Computed values

Q: What does G₀W₀@r2SCAN + r2SCAN relaxation energies give for nitrogen-site hydrogen (HN) in ordered Ga₀.₁₂₅Al₀.₈₇₅N (Cm) (an ordered alloy, on the 4b site with 3 Al + 1 Ga neighbours at a mean 1.90 Å) (remark: a charge may not be stable; the host's gap may be too narrow; not converged with the cell's size; not checked against measurements)?
A: The double acceptor level (2-/-) above E_v is 5.43 eV.